Simulation summary

With LDA, we obtain for tetragonal AlGa2PBi2 [I-4m2] an elastic constant C33 of 86.94 GPa, an elastic constant C44 of 36.91 GPa, a Poisson's ratio (Hill average) of 0.271, a longitudinal speed of sound in a polycrystal of 3.880 km/s, a transverse speed of sound in a polycrystal of 2.174 km/s and an elastic Debye temperature of 241.2 K.